YO(OH) (space group P2₁/m) was studied in r2SCAN, where its net magnetic moment μ equals 0.00 μ_B/atom.
Within r2SCAN, Y₃SbSe₂ (space group Immm) is found to have a net magnetic moment μ of 0.00 μ_B/atom.
Cs₄MgCl₆ (space group R3̄c) was studied in r2SCAN+rVV10, where its net magnetic moment μ equals 0.00 μ_B/atom.
SrMg₂UN₄ (space group I4/mmm) was studied in r2SCAN, where its net magnetic moment μ equals 0.00 μ_B/atom.
Tb₂Fe₃Si₅ (space group P4/mnc) was studied in r2SCAN (remark: 4f moments left out), where its net magnetic moment μ equals 0.00 μ_B/atom.
BaIrIn6 (space group P4/mmm) was studied in r2SCAN, where its net magnetic moment μ equals 0.00 μ_B/atom.
Within r2SCANh, Ga₂Se₃ (space group I4₁md) is found to have a net magnetic moment μ of 0.00 μ_B/atom.
Within r2SCAN, Sr2HoMoO6 (space group P21/c) (remark: 4f moments left out; the magnetic order is undecided) is found to have a net magnetic moment μ of 0.10 μ_B/atom.
Within r2SCAN, Li₇In₂ (space group P3̄m1) is found to have a net magnetic moment μ of 0.00 μ_B/atom.
ThPtAl6 (space group P4/mmm) was studied in r2SCAN, where its net magnetic moment μ equals 0.00 μ_B/atom.
Within r2SCAN, LiBr·H₂O (space group Cmcm) is found to have a net magnetic moment μ of 0.00 μ_B/atom.
Na₂PtTe₂ (space group Cmc2₁) was studied in r2SCAN+rVV10, where its net magnetic moment μ equals 0.00 μ_B/atom.
Within r2SCAN, LaSeF (space group P6₃/mmc) is found to have a net magnetic moment μ of 0.00 μ_B/atom.
CuInSeS (space group Cc) was studied in HSE06, where its net magnetic moment μ equals 0.00 μ_B/atom.
Sc₄O (space group Cmm2) was studied in r2SCAN, where its net magnetic moment μ equals 0.00 μ_B/atom.
Tm₂Te₄O₁₁ (space group C2/c) was studied in r2SCANh (remark: 4f moments left out), where its net magnetic moment μ equals 0.00 μ_B/atom.
Within optB88-vdW, GaS (space group R3̄m) is found to have a net magnetic moment μ of 0.00 μ_B/atom.
Ir₂TiAl (space group I4/mmm) was studied in r2SCAN, where its net magnetic moment μ equals 0.00 μ_B/atom.
Na₂Al₂O(BO₃)₂ (space group P3̄1c) was studied in HSE06, where its net magnetic moment μ equals 0.00 μ_B/atom.
SnMoO₂ (space group C2/m) was studied in r2SCANh, where its net magnetic moment μ equals 0.00 μ_B/atom.
Bi₃AsSe₃ (space group R3m) was studied in r2SCAN, where its net magnetic moment μ equals 0.00 μ_B/atom.
BaY₂Se₄ (space group Pnma) was studied in r2SCAN, where its net magnetic moment μ equals 0.00 μ_B/atom.
MgAuF₅ (space group C2/c) was studied in r2SCAN, where its net magnetic moment μ equals 0.00 μ_B/atom.
Within r2SCAN, La4N3H (space group R-3m) (remark: the magnetic order is undecided) is found to have a net magnetic moment μ of 0.00 μ_B/atom.
Bi₄MgS₇ (space group Cm) was studied in r2SCAN+rVV10, where its net magnetic moment μ equals 0.00 μ_B/atom.
LiCaPb (space group P6̄m2) was studied in r2SCAN, where its net magnetic moment μ equals 0.00 μ_B/atom.
Within r2SCAN, V₈Rh (space group I4/mmm) (remark: the magnetic order is undecided) is found to have a net magnetic moment μ of 0.05 μ_B/atom.
Within r2SCAN+rVV10, SrLa3Te4 (space group R-3m) is found to have a net magnetic moment μ of 0.00 μ_B/atom.
Pt₃ZnB (space group R3̄m) was studied in r2SCAN, where its net magnetic moment μ equals 0.00 μ_B/atom.
Within r2SCAN, TaNb2C3 (space group C2/m) is found to have a net magnetic moment μ of 0.00 μ_B/atom.
Within r2SCAN+rVV10, wurtzite BP (space group P63mc) is found to have a net magnetic moment μ of 0.00 μ_B/atom.
AgCuAl₂S₄ (space group I4̄2m) was studied in HSE06, where its net magnetic moment μ equals 0.00 μ_B/atom.